DFT results

orthorhombic V<sub>2</sub>C (divanadium carbide) (Pnma) | optB86b-vdW | DOS within ~0.4 eV of E<sub>F</sub>: 0.582 states/eV per atom
monoclinic NiAgBr<sub>6</sub> (C2/m), in the PdAgBr<sub>6</sub> lattice | PBEsol+DMFT | calculated VBM–CBM gap: 0.00 eV
triclinic C<sub>7</sub>H<sub>7</sub>FO<sub>4</sub> (P-1) | r²SCAN+D3(BJ) (remark: doubtful) | CBM effective mass: 4.13 m₀
rhombohedral ZrTiO<sub>4</sub> (zirconium titanate) (R-3m) | PBEsol | atomic volume: 10.0 A^3/atom
KHg2PSe4 (I222) | rSCAN | calculated E<sub>g</sub> (direct): 0.741 eV
orthorhombic ZrSi<sub>3</sub>C<sub>4</sub> (Amm2) | MN15-L | calculated E<sub>g</sub> (direct): 2.017 eV
monoclinic Rb<sub>2</sub>ScSbTe<sub>4</sub> (P2/m) | r2SCAN | formation energy per atom: -1.05 eV/atom
orthorhombic Zn<sub>2</sub>Pd<sub>3</sub>Pt<sub>3</sub> (Pmmm) | PBEsol | atomic volume: 14.4 A^3/atom
rock-salt germanium carbide | optB88-vdW (remark: doubtful: it includes the strain energy of another functional's geometry) | formation energy per atom: 1.22 eV/atom
hexagonal NbMoN<sub>2</sub> (P-6m2) | LDA (remark: doubtful: it includes the strain energy of another functional's geometry) | formation energy per atom: -1.13 eV/atom
monoclinic In<sub>5</sub>AlP<sub>6</sub> (Pm), (010) plane strained biaxially by +2.25% | PBEsol | CBM effective mass: 0.06 m₀
2H-niobium disulfide, (0001) plane strained biaxially by +0.75% | LDA | DOS within ~0.2 eV of E<sub>F</sub>: 0.936 states/eV per atom
hexagonal Ta<sub>4</sub>MgC<sub>2</sub>As (P-6m2) | HSE06 (remark: without LO-TO splitting) | highest optical phonon frequency at Γ: 665 cm-1
rhombohedral NaBrF<sub>6</sub> (R-3m) | TASK (remark: doubtful) | hole effective mass (harmonic mean over directions): 5.046 m₀
rhombohedral NaAg<sub>2</sub>PCl<sub>6</sub> (R3) | SevenNet-0+D3(BJ) (machine-learned potential) | atomic volume: 28.4 A^3/atom
tetragonal Ba<sub>2</sub>PrRuO<sub>6</sub> (P4/mmm), P4/mmm ordering, 67% unlike pairs | HSE12s | net spin moment: 0.30 μ_B/atom